Computed values

## intermetallic Y$_{6}$Ga$_{2}$Al (space group P-62m), neutral aluminum on the yttrium site (11-fold site), 27-atom cell, μ$_{i}$ = μ$_{i}$(pure element)
AM05 results
remark: doubtful: it includes the strain energy of another functional's geometry
defect formation energy: 0.76 eV

## barium niobium titanium oxide Ba$_{3}$Nb$_{2}$TiO$_{9}$ (space group P-3m1), neutral missing barium atom (site 1 of 2), 30-atom cell, μ$_{i}$ = μ$_{i}$(pure element)
PET-OMat-S (machine-learned potential) results
defect formation energy: 3.12 eV

## beta-KP$_{2}$BiSe$_{6}$, neutral missing selenium atom (site 6 of 6), 40-atom cell, μ$_{i}$ = μ$_{i}$(pure element)
HSE06 results
defect formation energy: 1.04 eV

## intermetallic V$_{2}$Ni$_{13}$ (space group P-1), neutral missing nickel atom (site 4 of 7), supercell of 30 atoms, under nickel-rich conditions
vdW-DF2 results
remark: doubtful: it includes the strain energy of another functional's geometry
defect formation energy: 0.37 eV

## AgAlSe2 (space group P-4m2), neutral Se vacancy, 32-atom cell, from the pure elements
r²SCAN+D3(BJ)-ATM results
defect formation energy: 2.60 eV

## gallium aluminum nitride Ga$_{2}$AlN$_{3}$ (space group P-4m2), neutral hydrogen in an interstitial position, 48-atom cell, μ$_{i}$ = μ$_{i}$(pure element)
HSE06 results
remark: doubtful: it includes the strain energy of another functional's geometry
defect formation energy: 3.55 eV

## intermetallic MoGa$_{3}$ (space group P4$_{2}$/mnm), neutral hydrogen in an interstitial position, supercell of 32 atoms, under gallium-rich conditions
HSE06 results
remark: doubtful: it includes the strain energy of another functional's geometry
defect formation energy: 0.31 eV

## palladium copper antimonide PdCu$_{4}$Sb (space group F-43m), neutral palladium on the antimony site, 24-atom cell, μ$_{i}$ = μ$_{i}$(pure element)
rev-vdW-DF2 results
remark: doubtful: it includes the strain energy of another functional's geometry
defect formation energy: -0.51 eV

## Sc$_{4}$GaC$_{2}$Bi (space group P-6m2), neutral missing bismuth atom, 32-atom cell, μ$_{i}$ = μ$_{i}$(pure element)
MACE-MPA-0 (machine-learned potential) results
defect formation energy: 1.35 eV

## cesium lithium magnesium sulfide CsLiMgS$_{2}$ (space group I-4m2), neutral interstitial cesium, 25-atom cell, μ$_{i}$ = μ$_{i}$(pure element)
optPBE-vdW results
remark: doubtful: it includes the strain energy of another functional's geometry
defect formation energy: 3.79 eV

## cesium lanthanum copper selenide CsLa$_{2}$CuSe$_{4}$ (space group Cmcm), neutral interstitial lanthanum, 32-atom cell, μ$_{i}$ = μ$_{i}$(pure element)
r2SCAN results
defect formation energy: 1.75 eV

## zirconium tungsten silicide Zr$_{2}$WSi$_{2}$ (space group P4/mbm), neutral missing silicon atom, 30-atom cell, μ$_{i}$ = μ$_{i}$(pure element)
r2SCAN results
defect formation energy: 3.62 eV